Calculated properties

r²SCAN+rVV10 and HSE06 predicts that trigonal MoTiTe3F in P3m1 (remark: signs depend on the cell's orientation) has a piezoelectric stress coefficient e15 of -0.16 C/m2, a piezoelectric stress coefficient e22 of 0.03 C/m2, a piezoelectric stress coefficient e31 of 0.11 C/m2 and a piezoelectric stress coefficient e33 of -0.36 C/m2.
PBEsol + spin-orbit coupling gives hexagonal Zr5Sb3As in P63/mcm an a-axis resistivity at 300 K of 89 μΩ cm and a ρ (I ∥ c) at 300 K of 45 μΩ cm.